When IrN<sub>2</sub> (space group P2<sub>1</sub>/c, no. 14) (600 K) is calculated with r²SCAN, the phononic part of the thermal conductivity for heat flow along the crystallographic a axis is 45 W m⁻¹ K⁻¹, the lattice contribution to the b-axis thermal conductivity is 57 W m⁻¹ K⁻¹ and the lattice part of the thermal conductivity along c is 49 W m⁻¹ K⁻¹.
When Ga<sub>2</sub>MgTe<sub>4</sub> (space group I-42m, no. 121) (600 K) is calculated with r²SCAN+rVV10, the phonon thermal conductivity (κ<sub>ph</sub>) is 3.1 W m⁻¹ K⁻¹, the isotopically pure κ<sub>ph</sub> is 3.1 W m⁻¹ K⁻¹, the lattice thermal conductivity including grain-boundary scattering (100 nm grains) is 2.2 W m⁻¹ K⁻¹, the thermal diffusivity α (lattice only) is 2.4 mm²/s, the volumetric heat capacity at constant volume is 1.29 MJ/(m³ K) and the heat-capacity-weighted anharmonic linewidth-to-frequency ratio in percent is 2.2.
We ran r²SCAN+rVV10 on BrOPr (space group P4/nmm, no. 129) (600 K) and found that its phonon thermal conductivity (κ<sub>ph</sub>) is 2.8 W m⁻¹ K⁻¹, its isotopically pure κ<sub>ph</sub> is 2.8 W m⁻¹ K⁻¹, its lattice thermal conductivity including grain-boundary scattering (100 nm grains) is 2.5 W m⁻¹ K⁻¹, its thermal diffusivity α (lattice only) is 1.5 mm²/s, its volumetric heat capacity at constant volume is 1.94 MJ/(m³ K) and its heat-capacity-weighted anharmonic linewidth-to-frequency ratio in percent is 2.9.
When HfNO<sub>3</sub>Ta (space group P2<sub>1</sub>, no. 4) (300 K) is calculated with r²SCAN, the phononic part of the thermal conductivity for heat flow along the crystallographic a axis is 13 W m⁻¹ K⁻¹, the lattice contribution to the b-axis thermal conductivity is 14 W m⁻¹ K⁻¹ and the lattice part of the thermal conductivity along c is 12 W m⁻¹ K⁻¹.
We ran r²SCAN+rVV10 on DyRbS<sub>2</sub> (space group R-3m, no. 166) (300 K) and found that its phonon thermal conductivity (κ<sub>ph</sub>) is 4.6 W m⁻¹ K⁻¹, its isotopically pure κ<sub>ph</sub> is 4.7 W m⁻¹ K⁻¹, its lattice thermal conductivity including grain-boundary scattering (100 nm grains) is 3.3 W m⁻¹ K⁻¹, its thermal diffusivity α (lattice only) is 3.2 mm²/s, its volumetric heat capacity at constant volume is 1.46 MJ/(m³ K) and its heat-capacity-weighted anharmonic linewidth-to-frequency ratio in percent is 1.6.
When PtTe2F (space group C2/m) (at 600 K) is calculated with r²SCAN+rVV10, the phonon thermal conductivity (κ<sub>ph</sub>) is 2.2 W m⁻¹ K⁻¹, the isotopically pure κ<sub>ph</sub> is 2.2 W m⁻¹ K⁻¹, the lattice thermal conductivity including grain-boundary scattering (100 nm grains) is 1.8 W m⁻¹ K⁻¹, the thermal diffusivity α (lattice only) is 1.2 mm²/s, the volumetric heat capacity at constant volume is 1.81 MJ/(m³ K) and the heat-capacity-weighted anharmonic linewidth-to-frequency ratio in percent is 5.1.
We ran r²SCAN on CaMgGeO4 (space group Pnma) (at 600 K) and found that its phononic part of the thermal conductivity for heat flow along the crystallographic a axis is 2.6 W m⁻¹ K⁻¹, its lattice contribution to the b-axis thermal conductivity is 3.8 W m⁻¹ K⁻¹ and its lattice part of the thermal conductivity along c is 4.0 W m⁻¹ K⁻¹.
We ran r²SCAN+rVV10 on Al<sub>2</sub>Te<sub>5</sub> (space group I4/m, no. 87) (600 K) and found that its phononic part of the thermal conductivity for heat flow along the crystallographic a axis is 1.3 W m⁻¹ K⁻¹, its lattice contribution to the b-axis thermal conductivity is 1.3 W m⁻¹ K⁻¹ and its lattice part of the thermal conductivity along c is 2.0 W m⁻¹ K⁻¹.
We ran r²SCAN on Ba<sub>2</sub>CuO<sub>6</sub>W (space group I4/mmm, no. 139) (300 K) and found that its phononic part of the thermal conductivity for heat flow along the crystallographic a axis is 6.0 W m⁻¹ K⁻¹, its lattice contribution to the b-axis thermal conductivity is 6.0 W m⁻¹ K⁻¹ and its lattice part of the thermal conductivity along c is 3.3 W m⁻¹ K⁻¹.
We ran r²SCAN+U on CaCoO<sub>6</sub>Si<sub>2</sub> pyroxene (300 K) and found that its phononic part of the thermal conductivity for heat flow along the crystallographic a axis is 6.1 W m⁻¹ K⁻¹, its lattice contribution to the b-axis thermal conductivity is 5.3 W m⁻¹ K⁻¹ and its lattice part of the thermal conductivity along c is 9.2 W m⁻¹ K⁻¹.
When BiLiSr (space group Pnma, no. 62) (600 K) is calculated with r²SCAN+rVV10, the phononic part of the thermal conductivity for heat flow along the crystallographic a axis is 1.2 W m⁻¹ K⁻¹, the lattice contribution to the b-axis thermal conductivity is 1.4 W m⁻¹ K⁻¹ and the lattice part of the thermal conductivity along c is 0.91 W m⁻¹ K⁻¹.
We ran r²SCAN on C<sub>2</sub>GaTi<sub>3</sub> (space group P6<sub>3</sub>/mmc, no. 194) (600 K) (remark: metallic, and in good metals electrons carry most of the heat; by r2SCAN, their part is 38 W/(m K) at 300 K; the lattice part leaves out scattering by electrons, so may be too high) and found that its phononic part of the thermal conductivity for heat flow along the crystallographic a axis is 9.5 W m⁻¹ K⁻¹, its lattice contribution to the b-axis thermal conductivity is 9.5 W m⁻¹ K⁻¹ and its lattice part of the thermal conductivity along c is 5.0 W m⁻¹ K⁻¹.
When Al<sub>4</sub>O<sub>7</sub>Zn (space group C2/c, no. 15) (300 K) is calculated with r²SCAN, the phononic part of the thermal conductivity for heat flow along the crystallographic a axis is 3.6 W m⁻¹ K⁻¹, the lattice contribution to the b-axis thermal conductivity is 3.2 W m⁻¹ K⁻¹ and the lattice part of the thermal conductivity along c is 5.8 W m⁻¹ K⁻¹.
We ran r²SCAN on Cr<sub>2</sub>MgS<sub>8</sub>V<sub>2</sub> (space group Imm2, no. 44) (300 K) and found that its phonon thermal conductivity (κ<sub>ph</sub>) is 1.6 W m⁻¹ K⁻¹, its isotopically pure κ<sub>ph</sub> is 1.6 W m⁻¹ K⁻¹, its lattice thermal conductivity including grain-boundary scattering (100 nm grains) is 1.1 W m⁻¹ K⁻¹, its thermal diffusivity α (lattice only) is 0.79 mm²/s, its volumetric heat capacity at constant volume is 1.95 MJ/(m³ K) and its heat-capacity-weighted anharmonic linewidth-to-frequency ratio in percent is 4.4.
When Te<sub>4</sub>V<sub>5</sub> (space group C2/m, no. 12) (300 K) is calculated with r²SCAN, the phononic part of the thermal conductivity for heat flow along the crystallographic a axis is 4.0 W m⁻¹ K⁻¹, the lattice contribution to the b-axis thermal conductivity is 11 W m⁻¹ K⁻¹ and the lattice part of the thermal conductivity along c is 4.3 W m⁻¹ K⁻¹.
We ran r²SCAN on Mg2Rh3O8 (space group C2/m) (at 600 K) and found that its phononic part of the thermal conductivity for heat flow along the crystallographic a axis is 3.1 W m⁻¹ K⁻¹, its lattice contribution to the b-axis thermal conductivity is 5.3 W m⁻¹ K⁻¹ and its lattice part of the thermal conductivity along c is 6.0 W m⁻¹ K⁻¹.
We ran r²SCAN+U on Al<sub>2</sub>MnO<sub>8</sub>Te (space group Cmmm, no. 65) (300 K) and found that its phononic part of the thermal conductivity for heat flow along the crystallographic a axis is 40 W m⁻¹ K⁻¹, its lattice contribution to the b-axis thermal conductivity is 23 W m⁻¹ K⁻¹ and its lattice part of the thermal conductivity along c is 46 W m⁻¹ K⁻¹.
We ran r²SCAN+rVV10 on CuS<sub>3</sub>Sb (space group R-3, no. 148) (600 K) and found that its phononic part of the thermal conductivity for heat flow along the crystallographic a axis is 7.8 W m⁻¹ K⁻¹, its lattice contribution to the b-axis thermal conductivity is 7.8 W m⁻¹ K⁻¹ and its lattice part of the thermal conductivity along c is 1.1 W m⁻¹ K⁻¹.
When AsRhV (space group Pnma, no. 62) (300 K) is calculated with r²SCAN, the phononic part of the thermal conductivity for heat flow along the crystallographic a axis is 7.4 W m⁻¹ K⁻¹, the lattice contribution to the b-axis thermal conductivity is 8.4 W m⁻¹ K⁻¹ and the lattice part of the thermal conductivity along c is 8.0 W m⁻¹ K⁻¹.
When S<sub>4</sub>Y<sub>2</sub>Zn (space group Pnma, no. 62) (600 K) is calculated with r²SCAN, the phononic part of the thermal conductivity for heat flow along the crystallographic a axis is 1.8 W m⁻¹ K⁻¹, the lattice contribution to the b-axis thermal conductivity is 2.5 W m⁻¹ K⁻¹ and the lattice part of the thermal conductivity along c is 2.4 W m⁻¹ K⁻¹.
When AlInN<sub>2</sub> (space group Pmc2<sub>1</sub>, no. 26) (600 K) is calculated with r²SCAN, the phononic part of the thermal conductivity for heat flow along the crystallographic a axis is 39 W m⁻¹ K⁻¹, the lattice contribution to the b-axis thermal conductivity is 24 W m⁻¹ K⁻¹ and the lattice part of the thermal conductivity along c is 25 W m⁻¹ K⁻¹.
When AlGaInSb<sub>3</sub> (space group Imm2, no. 44) (300 K) is calculated with r²SCAN+rVV10, the phononic part of the thermal conductivity for heat flow along the crystallographic a axis is 16 W m⁻¹ K⁻¹, the lattice contribution to the b-axis thermal conductivity is 17 W m⁻¹ K⁻¹ and the lattice part of the thermal conductivity along c is 10 W m⁻¹ K⁻¹.
When BaZnPF (space group P4/nmm) (at 300 K) is calculated with r²SCAN, the phononic part of the thermal conductivity for heat flow along the crystallographic a axis is 5.3 W m⁻¹ K⁻¹, the lattice contribution to the b-axis thermal conductivity is 5.3 W m⁻¹ K⁻¹ and the lattice part of the thermal conductivity along c is 3.8 W m⁻¹ K⁻¹.
When SeSnTe (space group C2/m, no. 12) (300 K) is calculated with r²SCAN+rVV10, the phononic part of the thermal conductivity for heat flow along the crystallographic a axis is 1.6 W m⁻¹ K⁻¹, the lattice contribution to the b-axis thermal conductivity is 4.5 W m⁻¹ K⁻¹ and the lattice part of the thermal conductivity along c is 4.3 W m⁻¹ K⁻¹.